DFT results

According to PBEsol+D3, SrCaNI in P-3m1 (P3m1 order with 50% unlike pairs) (remark: doubtful: it includes the strain energy of another functional's geometry) has an energy relative to the P63mc ordering of 0.544 meV per atom.
According to PBEsol+D3(BJ), orthorhombic ordered GaSb0.25As0.75 in Cmc21 (remark: doubtful: it includes the strain energy of another functional's geometry) has an energy relative to the P63mc ordering of 2.548 meV per atom.
According to PBEsol+D3(BJ), hexagonal ordered GaTe0.5S0.5 in P-6m2 (P3m1-ordered, unlike-pair fraction 0%) (remark: doubtful: it includes the strain energy of another functional's geometry) has an energy relative to the P63mc ordering of -3.082 meV per atom.
According to RPA@r2SCAN, trigonal VCrGaC in P-3m1 has an energy relative to the P63mc ordering of 0.921 meV per atom.
At the SOGGA level, trigonal ordered Ta0.5Nb0.5Co2 in P-3m1 (P-3m1-ordered, unlike-pair fraction 62%) (remark: doubtful: it includes the strain energy of another functional's geometry) shows an energy relative to the P63mc ordering of -3.192 meV per atom.
According to rev-vdW-DF2, HfTiAsSb in P3m1 (P3m1 order with 38% unlike pairs) (remark: doubtful: it includes the strain energy of another functional's geometry) has an energy relative to the P63mc ordering of -111.7 meV per atom.